{"formula": "Rb4NaGeO3(NH)(NH2)", "sg": "P-1, triclinic", "xc": "G₀W₀@r2SCAN", "calculated direct–fundamental quasiparticle gap difference (G₀W₀, electron–hole interaction neglected) [eV]": 0.03}
{"formula": "Si(BF4)2F2", "sg": "I-4m2, tetragonal", "xc": "G₀W₀@r2SCAN", "calculated direct–fundamental quasiparticle gap difference (G₀W₀, electron–hole interaction neglected) [eV]": 0.00}
{"formula": "C28H26O4N8S14", "sg": "P-1, triclinic", "xc": "G₀W₀@r2SCAN", "calculated direct–fundamental quasiparticle gap difference (G₀W₀, electron–hole interaction neglected) [eV]": 0.31}
{"formula": "LiMgHfNbO6", "sg": "R3, rhombohedral", "xc": "G₀W₀@r2SCAN", "calculated direct–fundamental quasiparticle gap difference (G₀W₀, electron–hole interaction neglected) [eV]": 0.11}
{"formula": "C20H18O2N4", "sg": "C2/m, monoclinic", "xc": "G₀W₀@r2SCAN", "calculated direct–fundamental quasiparticle gap difference (G₀W₀, electron–hole interaction neglected) [eV]": 0.21}
{"formula": "SnNbO3F", "sg": "P21/c, monoclinic", "xc": "G₀W₀@r2SCAN", "calculated direct–fundamental quasiparticle gap difference (G₀W₀, electron–hole interaction neglected) [eV]": 0.13}
{"formula": "K2NiF4-type Ca2GeO4", "sg": "I4/mmm", "xc": "G₀W₀@r2SCAN", "calculated direct–fundamental quasiparticle gap difference (G₀W₀, electron–hole interaction neglected) [eV]": 0.53}
{"formula": "RbSrNbO4", "sg": "P212121", "xc": "G₀W₀@r2SCAN", "calculated direct–fundamental quasiparticle gap difference (G₀W₀, electron–hole interaction neglected) [eV]": 0.00}
{"formula": "HgBeSe2", "sg": "I-42d", "xc": "G₀W₀@r2SCAN", "calculated direct–fundamental quasiparticle gap difference (G₀W₀, electron–hole interaction neglected) [eV]": 0.00}
{"formula": "HgGaF5", "sg": "C2/c, monoclinic", "xc": "G₀W₀@r2SCAN", "calculated direct–fundamental quasiparticle gap difference (G₀W₀, electron–hole interaction neglected) [eV]": 0.11}
{"formula": "C6N4Se2Cl2", "sg": "P42/m, tetragonal", "xc": "G₀W₀@r2SCAN", "calculated direct–fundamental quasiparticle gap difference (G₀W₀, electron–hole interaction neglected) [eV]": 0.10}
{"formula": "C18H16N4S2", "sg": "P21/c, monoclinic", "xc": "G₀W₀@r2SCAN", "calculated direct–fundamental quasiparticle gap difference (G₀W₀, electron–hole interaction neglected) [eV]": 0.29}
{"formula": "Ba2PdTeO6", "sg": "I4/m, tetragonal", "xc": "G₀W₀@r2SCAN", "calculated direct–fundamental quasiparticle gap difference (G₀W₀, electron–hole interaction neglected) [eV]": 0.14}
{"formula": "ordered In0.5Al0.5N", "sg": "Pna21, orthorhombic", "xc": "G₀W₀@r2SCAN", "calculated direct–fundamental quasiparticle gap difference (G₀W₀, electron–hole interaction neglected) [eV]": 0.00}
{"formula": "ScGaAl2O6", "sg": "Cm, monoclinic", "xc": "G₀W₀@r2SCAN", "calculated direct–fundamental quasiparticle gap difference (G₀W₀, electron–hole interaction neglected) [eV]": 0.11}
{"formula": "Mg2GeS4", "sg": "Pnma", "xc": "G₀W₀@r2SCAN", "calculated direct–fundamental quasiparticle gap difference (G₀W₀, electron–hole interaction neglected) [eV]": 0.13}
{"formula": "LiSi3BO8", "sg": "P-1", "xc": "G₀W₀@r2SCAN", "calculated direct–fundamental quasiparticle gap difference (G₀W₀, electron–hole interaction neglected) [eV]": 0.13}
{"formula": "K4GeO3(NH2)2", "sg": "P21/c, monoclinic", "xc": "G₀W₀@r2SCAN", "calculated direct–fundamental quasiparticle gap difference (G₀W₀, electron–hole interaction neglected) [eV]": 0.02}
{"formula": "corundum-type Mg4Nb2O9", "xc": "G₀W₀@r2SCAN", "calculated direct–fundamental quasiparticle gap difference (G₀W₀, electron–hole interaction neglected) [eV]": 0.00}
{"formula": "SrLa2MoO7", "sg": "P21/c, monoclinic", "xc": "G₀W₀@r2SCAN", "calculated direct–fundamental quasiparticle gap difference (G₀W₀, electron–hole interaction neglected) [eV]": 0.02}
{"formula": "ordered Ga0.75Al0.25N", "sg": "P63mc, hexagonal", "xc": "G₀W₀@r2SCAN", "calculated direct–fundamental quasiparticle gap difference (G₀W₀, electron–hole interaction neglected) [eV]": 0.00}
{"formula": "C6H2O2N4Se9S2", "sg": "C2, monoclinic", "xc": "G₀W₀@r2SCAN", "calculated direct–fundamental quasiparticle gap difference (G₀W₀, electron–hole interaction neglected) [eV]": 0.10}
{"formula": "Mg2AlNbO6", "sg": "Pna21", "xc": "G₀W₀@r2SCAN", "calculated direct–fundamental quasiparticle gap difference (G₀W₀, electron–hole interaction neglected) [eV]": 0.00}
{"formula": "LiBa2Al(BF4)2F6", "sg": "R3, rhombohedral", "xc": "G₀W₀@r2SCAN", "calculated direct–fundamental quasiparticle gap difference (G₀W₀, electron–hole interaction neglected) [eV]": 0.06}
{"formula": "ordered Ge0.5Si0.5S2", "sg": "I-4, tetragonal", "xc": "G₀W₀@r2SCAN", "calculated direct–fundamental quasiparticle gap difference (G₀W₀, electron–hole interaction neglected) [eV]": 0.22}
{"formula": "Mg3Si4(BF4)6F16", "sg": "P-3, trigonal", "xc": "G₀W₀@r2SCAN", "calculated direct–fundamental quasiparticle gap difference (G₀W₀, electron–hole interaction neglected) [eV]": 0.02}
{"formula": "MgBO2F", "sg": "Cmc21, orthorhombic", "xc": "G₀W₀@r2SCAN", "calculated direct–fundamental quasiparticle gap difference (G₀W₀, electron–hole interaction neglected) [eV]": 0.01}
{"formula": "CsMg(BF4)3", "sg": "R-3", "xc": "G₀W₀@r2SCAN", "calculated direct–fundamental quasiparticle gap difference (G₀W₀, electron–hole interaction neglected) [eV]": 0.00}
{"formula": "Mg2BeSi3N6", "sg": "Pna21, orthorhombic", "xc": "G₀W₀@r2SCAN", "calculated direct–fundamental quasiparticle gap difference (G₀W₀, electron–hole interaction neglected) [eV]": 0.46}
{"formula": "C10N2SeF6", "sg": "P21, monoclinic", "xc": "G₀W₀@r2SCAN", "calculated direct–fundamental quasiparticle gap difference (G₀W₀, electron–hole interaction neglected) [eV]": 0.28}
{"formula": "RbBaNbO4", "sg": "P4/nmm", "xc": "G₀W₀@r2SCAN", "calculated direct–fundamental quasiparticle gap difference (G₀W₀, electron–hole interaction neglected) [eV]": 0.23}
{"formula": "CsScGeSe4", "sg": "I-4, tetragonal", "xc": "G₀W₀@r2SCAN", "calculated direct–fundamental quasiparticle gap difference (G₀W₀, electron–hole interaction neglected) [eV]": 0.13}